DFT results

reaction Ir(C2H4)2Cp(g) + AlI3(g) + 1/2 H2(g) → IrAl(s) + CpH(g) + 2 C2H4(g) + 3/2 I2(g) by r²SCAN+rVV10//rev-vdW-DF2 (remark: this method missed its lab check, putting depositions too far uphill) → electronic reaction energy 1.00 eV, reaction free energy with each gas at 1 bar (200 °C) -0.44 eV, reaction free energy with each gas at 1 bar (300 °C) -0.73 eV, reaction free energy with each gas at 1 bar (400 °C) -1.01 eV
reaction Ru(dmbd)(CO)3(g) + 5/4 CH3CH2OH(g) → Ru(s) + 5/4 dmbd(g) + 5/4 CH3CHO(g) + 3/2 CO2(g), dmbd: 2,3-dimethylbutadiene by RPBE//rev-vdW-DF2 (remark: this method missed its lab check, putting depositions too far uphill) → electronic reaction energy -0.06 eV, reaction free energy with each gas at 1 bar (200 °C) -1.29 eV, reaction free energy with each gas at 1 bar (300 °C) -1.52 eV, reaction free energy with each gas at 1 bar (400 °C) -1.74 eV
process that consumes Ti(CH3)Cl3(g) and 6 SiHCl3(g) to deposit TiSi2(s) and evolve SiCl3CH3(g), 3 SiCl4(g) and 6 HCl(g) by optB88-vdW//rev-vdW-DF2 (remark: this method missed its lab check, putting depositions too far uphill) → electronic reaction energy 4.23 eV, reaction free energy with each gas at 1 bar (200 °C) 2.80 eV, reaction free energy with each gas at 1 bar (300 °C) 2.52 eV, reaction free energy with each gas at 1 bar (400 °C) 2.23 eV
molybdenum film growth reaction Mo(C6H6)2(g) + 3 (CH3)3CNH2(g) → Mo(s) + 3 CH3CN(g) + 9 C2H4(g) by RPBE//rev-vdW-DF2 (remark: this method missed its lab check, putting depositions too far uphill) → electronic reaction energy 6.47 eV, reaction free energy with each gas at 1 bar (200 °C) -1.06 eV, reaction free energy with each gas at 1 bar (300 °C) -2.45 eV, reaction free energy with each gas at 1 bar (400 °C) -3.83 eV
reaction 3 Ir(acac)3(g) + 5 SiH3CH3(g) → Ir3Si5(s) + 9 CH3CHCH2(g) + 9 CH2CO(g) + 1/4 C2H4(g) + 9/2 CO2(g) + 10 H2(g), acac: acetylacetonate by RPBE//rev-vdW-DF2 (remark: this method missed its lab check, putting depositions too far uphill) → electronic reaction energy 5.49 eV, reaction free energy with each gas at 1 bar (200 °C) -14.92 eV, reaction free energy with each gas at 1 bar (300 °C) -18.67 eV, reaction free energy with each gas at 1 bar (400 °C) -22.41 eV
the reaction 2 Ni(EtCp)2(g) + 3 Al(CH3)3(g) → Ni2Al3(s) + 4 cyclo[C(CHCH3)CHCHCHCH](g) + 9/2 C2H4(g) + 13/2 H2(g) by RPBE//rev-vdW-DF2 (remark: this method missed its lab check, putting depositions too far uphill) → electronic reaction energy 3.74 eV, reaction free energy with each gas at 1 bar (200 °C) -3.06 eV, reaction free energy with each gas at 1 bar (300 °C) -4.20 eV, reaction free energy with each gas at 1 bar (400 °C) -5.35 eV
the reaction Rh(CH2CHCHCH2)Cp(g) + 47/2 O3(g) → Rh(s) + 9 CO2(g) + 47/2 O2(g) + 11/2 H2O(g) by RPBE//rev-vdW-DF2 (remark: this method missed its lab check, putting depositions too far uphill) → electronic reaction energy -83.87 eV, reaction free energy with each gas at 1 bar (200 °C) -92.69 eV, reaction free energy with each gas at 1 bar (300 °C) -94.64 eV, reaction free energy with each gas at 1 bar (400 °C) -96.53 eV
reaction Mo(PF3)6(g) + 2 SiH3N(CH3)2(g) → MoSi2(s) + 2 HN(CH3)2(g) + 6 PF3(g) + 2 H2(g) by rev-vdW-DF2 (remark: this method missed its lab check, putting depositions too far uphill) → electronic reaction energy 1.78 eV, reaction free energy with each gas at 1 bar (200 °C) -3.52 eV, reaction free energy with each gas at 1 bar (300 °C) -4.54 eV, reaction free energy with each gas at 1 bar (400 °C) -5.55 eV
reaction Pt(acac)2(g) + SiH4(g) → PtSi(s) + 2 CH3C(O)CHCCH2(g) + H2(g) + 2 H2O(g), acac: acetylacetonate by rev-vdW-DF2 (remark: this method missed its lab check, putting depositions too far uphill) → electronic reaction energy 0.79 eV, reaction free energy with each gas at 1 bar (200 °C) -1.84 eV, reaction free energy with each gas at 1 bar (300 °C) -2.35 eV, reaction free energy with each gas at 1 bar (400 °C) -2.87 eV
reaction Co(iPr-dad)2(g) + 2 SiHCl3(g) → CoSi(s) + SiCl4(g) + 4 CH3CHCH2(g) + 4 HCN(g) + 2 H2(g) + 2 HCl(g), iPr-dad: 1,4-diisopropyl-1,4-diazabutadiene by optB88-vdW//rev-vdW-DF2 (remark: this method missed its lab check, putting depositions too far uphill) → electronic reaction energy 8.55 eV, reaction free energy with each gas at 1 bar (200 °C) -0.11 eV, reaction free energy with each gas at 1 bar (300 °C) -1.69 eV, reaction free energy with each gas at 1 bar (400 °C) -3.26 eV
the reaction NbH3Cp2(g) + Si2Cl6(g) + 5/2 H2(g) → NbSi2(s) + 2 CpH(g) + 6 HCl(g) by optB88-vdW//rev-vdW-DF2 (remark: this method missed its lab check, putting depositions too far uphill) → electronic reaction energy 4.47 eV, reaction free energy with each gas at 1 bar (200 °C) 1.94 eV, reaction free energy with each gas at 1 bar (300 °C) 1.40 eV, reaction free energy with each gas at 1 bar (400 °C) 0.88 eV
reaction 3 Mo(CO)6(g) + SiH3N(CH3)2(g) → Mo3Si(s) + CH3NCH2(g) + 18 CO(g) + 2 H2(g) by r²SCAN+rVV10//rev-vdW-DF2 (remark: this method missed its lab check, putting depositions too far uphill) → electronic reaction energy 15.87 eV, reaction free energy with each gas at 1 bar (200 °C) 3.25 eV, reaction free energy with each gas at 1 bar (300 °C) 0.88 eV, reaction free energy with each gas at 1 bar (400 °C) -1.47 eV
reaction 3 Rh(acac)(CO)2(g) + 4 SiH3N(CH3)2(g) → Rh3Si4(s) + 4 CH3NCH2(g) + 3 CH3CCH(g) + 3 CH2CO(g) + 6 CO(g) + 13/2 H2(g) + 3 H2O(g), acac: acetylacetonate by r²SCAN+rVV10//rev-vdW-DF2 (remark: this method missed its lab check, putting depositions too far uphill) → electronic reaction energy 14.95 eV, reaction free energy with each gas at 1 bar (200 °C) 0.70 eV, reaction free energy with each gas at 1 bar (300 °C) -1.91 eV, reaction free energy with each gas at 1 bar (400 °C) -4.52 eV
the reaction 3 Mo(s) + SiH4(g) → Mo3Si(s) + 2 H2(g) by RPBE//rev-vdW-DF2 (remark: not checked against measurements) → electronic reaction energy -1.24 eV, reaction free energy with each gas at 1 bar (200 °C) -1.74 eV, reaction free energy with each gas at 1 bar (300 °C) -1.83 eV, reaction free energy with each gas at 1 bar (400 °C) -1.93 eV
reaction Co(acac)3(g) + AlH3(N(CH3)3)(g) → CoAl(s) + 11/2 C2H4(g) + HCN(g) + 6 CO(g) + 5 H2(g), acac: acetylacetonate by r²SCAN+rVV10//rev-vdW-DF2 (remark: this method missed its lab check, putting depositions too far uphill) → electronic reaction energy 14.71 eV, reaction free energy with each gas at 1 bar (200 °C) 1.87 eV, reaction free energy with each gas at 1 bar (300 °C) -0.45 eV, reaction free energy with each gas at 1 bar (400 °C) -2.76 eV
reaction Ti(CH3CH(CH3)O)4(g) + 3/2 [AlI3]2(g) + 5/2 H2(g) → Al3Ti(s) + 4 CH3C(CH3)O(g) + 9 HI(g) by optB88-vdW//rev-vdW-DF2 (remark: this method missed its lab check, putting depositions too far uphill) → electronic reaction energy 16.25 eV, reaction free energy with each gas at 1 bar (200 °C) 9.37 eV, reaction free energy with each gas at 1 bar (300 °C) 8.15 eV, reaction free energy with each gas at 1 bar (400 °C) 6.94 eV
reaction IrCl(CO)3(g) + Al(CH3)3(g) + 1/2 H2(g) → Ir(s) + Al(CH3)2Cl(g) + 3 CO(g) + CH4(g) by optB88-vdW//rev-vdW-DF2 (remark: this method missed its lab check, putting depositions too far uphill) → electronic reaction energy 0.08 eV, reaction free energy with each gas at 1 bar (200 °C) -1.54 eV, reaction free energy with each gas at 1 bar (300 °C) -1.87 eV, reaction free energy with each gas at 1 bar (400 °C) -2.18 eV
the reaction Ru(dmbd)(CO)3(g) + 3 [Al(N(CH3)2)3]2(g) → RuAl6(s) + dmbd(g) + 9 HN(CH3)2(g) + 9 CH3NCH2(g) + 3 CO(g), dmbd: 2,3-dimethylbutadiene by RPBE//rev-vdW-DF2 (remark: this method missed its lab check, putting depositions too far uphill) → electronic reaction energy 13.67 eV, reaction free energy with each gas at 1 bar (200 °C) -1.99 eV, reaction free energy with each gas at 1 bar (300 °C) -4.99 eV, reaction free energy with each gas at 1 bar (400 °C) -7.96 eV
reaction 3/2 NiAl(s) + Ni(EtCp)2(g) → 1/2 Ni5Al3(s) + 19/2 C(s) + 9/2 CH4(g) by r²SCAN+rVV10//rev-vdW-DF2 (remark: this method missed its lab check, putting depositions too far uphill) → electronic reaction energy -5.80 eV, reaction free energy with each gas at 1 bar (200 °C) -7.83 eV, reaction free energy with each gas at 1 bar (300 °C) -8.20 eV, reaction free energy with each gas at 1 bar (400 °C) -8.55 eV
the reaction Ni(PF3)4(g) + 2 SiH3N(CH3)2(g) → NiSi2(s) + 4 PF3(g) + 2 CH3NCH2(g) + 4 H2(g) by RPBE//rev-vdW-DF2 (remark: this method missed its lab check, putting depositions too far uphill) → electronic reaction energy 2.87 eV, reaction free energy with each gas at 1 bar (200 °C) -2.37 eV, reaction free energy with each gas at 1 bar (300 °C) -3.31 eV, reaction free energy with each gas at 1 bar (400 °C) -4.25 eV
reaction 5 MoF6(g) + 13 SiH3CH3(g) → Mo5Si3(s) + 10 SiF3CH3(g) + 39/2 H2(g) + 3 CH3(g) by r²SCAN+rVV10//rev-vdW-DF2 (remark: this method missed its lab check, putting depositions too far uphill) → electronic reaction energy -33.64 eV, reaction free energy with each gas at 1 bar (200 °C) -42.09 eV, reaction free energy with each gas at 1 bar (300 °C) -43.67 eV, reaction free energy with each gas at 1 bar (400 °C) -45.29 eV
reaction Co(acac)2(g) + 3 SiH2Cl2(g) → CoSi2(s) + CH3CHCHC(CH3)O(g) + CH3CCH(g) + SiCl2(g) + HCHO(g) + CO(g) + 4 HCl(g) + H2O(g), acac: acetylacetonate by optB88-vdW//rev-vdW-DF2 (remark: this method missed its lab check, putting depositions too far uphill) → electronic reaction energy 7.23 eV, reaction free energy with each gas at 1 bar (200 °C) 2.56 eV, reaction free energy with each gas at 1 bar (300 °C) 1.66 eV, reaction free energy with each gas at 1 bar (400 °C) 0.75 eV